Calculated properties

Formula	Space group	Case	Method	Remark	Result
NbW<sub>3</sub>Se<sub>8</sub>	P-6m2, No. 187	neutral antisite tungsten on the selenium sublattice (site 2 of 4), pure-element reservoirs, 36-atom supercell	rVV10	-	ΔE<sub>f</sub> 5.22 eV
ordered In<sub>0.2</sub>Ga<sub>0.2</sub>Al<sub>0.6</sub>Sb	Cm, No. 8	-	PET-MAD-S 1.6 (machine-learned potential)	-	incompressibility 49 GPa
wurtzite AlAs	P63mc	(10-10) surface, 6.9 Å film	r2SCAN+D4	doubtful: it includes the strain energy of another functional's geometry	surface energy per unit area 0.85 J m-2
PtPBr	P3m1	sheet, 2 layers	PBE+D3(BJ)	-	energy of cleavage 0.40 J m-2
HfTi<sub>2</sub>Si<sub>3</sub>O<sub>12</sub>	P1, No. 1	-	r2SCAN0	-	computed electronic band gap 7.03 eV
GeSi2N4	Pm	neutral N vacancy (site 5 of 8), 28-atom cell	DFT (r2SCAN)	-	avg. 1NN radial relaxation around the defect (+ outward, − inward) -0.009 angstrom; displacement d<sub>max</sub> of the most displaced host atom 0.051 angstrom
ordered Zr<sub>0.5</sub>Ti<sub>0.5</sub>N	Pmmn, No. 59	-	DFT (PBEsol)	-	enthalpy of formation -1.91 eV per atom
Ga4Al3Sb7	Cm	neutral Sb-on-Ga antisite (site 4 of 4), 42-atom cell	PW91	-	computed largest gap near E<sub>F</sub> 0.329 eV; computed HOMO-LUMO energy gap ΔE<sub>HL</sub> 0.195 eV
IrNiSi<sub>2</sub>	-	(010)-oriented film, slab thickness of about 12 Å, indexed in the ordered cell, Ir atoms nearest the surface replaced with Co	DFT (PBE)	-	electron work function 4.39 eV
CdMgZn2S2Se2	P2	-	HSE06@PBE	-	computed electronic band gap 2.60 eV
Ga2AsSb	P3m1	(11-20) surface, 8.3 Å film	r2SCAN+rVV10	-	E<sub>vac</sub> − E<sub>CBM</sub> 3.88 eV
FeB-type HfSi	-	neutral boron interstitial, 32-atom supercell	RPBE	-	DOS within ~0.4 eV of E<sub>F</sub> 0.322 states/eV per atom